First-principles data

Compound	Symmetry	Method	f-electron excitation energy to the unoccupied bands in the Hubbard-I approximation [eV]
UKS2	R-3m	PBEsol	0.9